formula; space group; system; functional; cell volume per atom [A^3/atom]
SiGeP2O; P21; +0.5% biaxial strain in the (010) plane; r²SCAN; 19.3